First-principles data

Task: estimate the r2SCAN meta-GGA result for an O atom (bonded to 1 In, 1 Ga and 1 Zn; 1.98 Å from the defect) at interstitial H (charge +1; as a hydroxyl; nearest metals Zn at 2.3 Å, In at 2.5 Å, Zn at 2.8 Å, In at 2.9 Å and Zn at 3.1 Å) in melt-quenched amorphous InGaZnO4 (quench rate 270 K/ps) (remark: not checked against measurements; a learned potential made the glass; without the cell's charged background, about 0.2 eV higher per unit of positive charge; with the core hole its sign may differ).
Answer: O 1s binding energy shift in the initial-state approximation, relative to the O mean in the pristine film 0.45 eV and initial-state ΔBE(O 1s) vs. the same atom without the defect 0.29 eV

Task: estimate the rev-vdW-DF2 result for adsorbed CHCC on Cu(111) (remark: this method missed its lab check).
Answer: E_form using CH4 gas and H2 gas as references 5.99 eV

Task: estimate the r2SCAN+rVV10 result for the reaction SiH3* + H* → SiH2* + H2(g) (elimination from an adsorbed fragment; the group's H leaves with the other site's H) at neighbouring atoms of two dimers in one row (Ge-SiH3 and Ge-H) on otherwise H-terminated Ge(001)-(2×1) (cell cross-section 2.56 nm² parallel to the surface) (remark: not checked against measurements).
Answer: reaction energy to separated products at the most favorable site found 1.09 eV

Task: estimate the r2SCAN+rVV10 result for the reaction CH3* + H* → CH4(g) (recombinative desorption) at the two atoms of one dimer (Si-CH3 and Ge-H) on otherwise Cl-terminated Si(001)-(2×1) (calculated in a cell of 2.36 square nanometers) (remark: other bonds change too; the surface rearranged as it relaxed).
Answer: zero-point correction to the activation barrier -0.08 eV and zero-point correction to the reaction energy (to the separated products) 0.01 eV

Q: What does r2SCAN+rVV10//rev-vdW-DF2 give for RhCl(CO) adsorbed on O-precovered Rh(111) with 7.9 O atoms per nm² (1.01 nm² of surface per periodic cell) (remark: the same calculation in rev-vdW-DF2 missed its lab check on clean surfaces; the layer rearranges into a higher form than its reference, and a lower one may exist; the search may have missed a lower arrangement of the layer; the slab's lower magnetic state isn't used)?
A: The formation energy referenced to solid Rh and gas-phase CH4, H2O, HCl and H2 is 1.98 eV and the adsorption energy difference from the bare surface (positive if weaker) is 1.61 eV.

Q: What does r2SCAN+rVV10 give for the reaction O-WCl4* + H2O → O-WCl3(OH)* + HCl (co-reactant's ligand exchange; following O-H* + WCl5 → O-WCl4* + HCl; the grafted W is bonded to one O and one OH of the surface) on silanol-terminated SiO2(101) in the α-cristobalite structure, α_OH = 4.9 OH/nm² (single silanols only) (cell cross-section 1.63 nm² parallel to the surface)?
A: The change in the pre-reaction adsorption energy on including ZPE is 0.11 eV and the ZPE(separated products) − ZPE(separated reactants) is -0.06 eV.

Task: estimate the harmonic transition-state theory on r2SCAN+rVV10//rev-vdW-DF2 result for the reaction Al(CH3)3I* + ScI2* → Al(CH3)2I* + Sc(CH3)I2* on Al/Sc-terminated Al3Sc(111) (remark: the same calculation in rev-vdW-DF2 missed its lab check on barriers; an adsorbate has partly split; the saddle is only one stage's, and another may be higher; DFT didn't follow the whole path).
Answer: base-10 logarithm of the per-site forward rate constant in s⁻¹ at 200 °C and unit coverages 9.6, base-10 logarithm of the per-site forward rate constant in s⁻¹ at 300 °C and unit coverages 10.1 and base-10 logarithm of the per-site forward rate constant in s⁻¹ at 400 °C and unit coverages 10.5

Q: What does r2SCAN+rVV10//rev-vdW-DF2 give for Al(N(CH3)2)Cl2(ads) on NiAl(110) terminated by a mixed Al/Ni layer (remark: the same calculation in rev-vdW-DF2 missed its lab check on binding energies)?
A: The harmonic Gibbs free energy of adsorption at 10 Pa and 200 °C is -0.94 eV, the harmonic Gibbs free energy of adsorption at 10 Pa and 300 °C is -0.65 eV and the harmonic Gibbs free energy of adsorption at 10 Pa and 400 °C is -0.37 eV.